{"formula": "geikielite (MgTiO3)", "sg": "R-3", "case": "Be substituting for Mg, 1 in 8", "xc": "GW (G0W0 from r²SCAN)", "computed maximum gap around the Fermi energy [eV]": 5.628, "computed occupied-unoccupied gap [eV]": 5.628, "expt.": "undoped MgTiO3 (R-3): band gap 3.7 eV (298 K)"}
{"formula": "Al₄As₇Ga₄Sb", "sg": "No. 8", "case": "neutral aluminum vacancy (site 4 of 4), 32-atom cell", "xc": "DFT-LDA", "computed maximum gap around the Fermi energy [eV]": 0.257, "computed occupied-unoccupied gap [eV]": 0.000}
{"formula": "GaAlSb2", "sg": "C222", "case": "neutral Ga interstitial, 24-atom cell", "xc": "HSE06 hybrid DFT", "computed maximum gap around the Fermi energy [eV]": 0.843, "computed occupied-unoccupied gap [eV]": 0.000}
{"formula": "Ag₂Al₂STe₃", "sg": "No. 5", "case": "arsenic on the sulfur site, 1 in 4", "xc": "DFT (PBEsol)", "remark": "doubtful: the moment doesn't fit the electron count, so bands are partly filled on this k-mesh", "computed maximum gap around the Fermi energy [eV]": 0.869, "computed occupied-unoccupied gap [eV]": 0.000}
{"formula": "AlSe", "sg": "No. 186", "case": "bromine on the selenium site (site 4 of 4), 1 in 24", "xc": "DFT-LDA", "computed maximum gap around the Fermi energy [eV]": 0.886, "computed occupied-unoccupied gap [eV]": 0.000}
{"formula": "STeW", "sg": "No. 1", "case": "arsenic on the tellurium site (site 1 of 4), 1 in 8", "xc": "HSE06 hybrid DFT", "computed maximum gap around the Fermi energy [eV]": 0.567, "computed occupied-unoccupied gap [eV]": 0.000}
{"formula": "AlCuSTe", "sg": "No. 9", "xc": "PBEsol+D3(BJ)", "computed maximum gap around the Fermi energy [eV]": 1.190, "computed occupied-unoccupied gap [eV]": 1.190}
{"formula": "BeCdGe2P4", "sg": "I-4", "xc": "r2SCAN meta-GGA", "computed maximum gap around the Fermi energy [eV]": 1.248, "computed occupied-unoccupied gap [eV]": 1.248}